Calculations on LiSiPS [Pca21, No. 29] with r2SCAN yield a volume of 19 Å³/atom.

Calculations on BiMo2O7 [Cmcm] with r2SCAN+rVV10 yield a volume of 13 Å³/atom.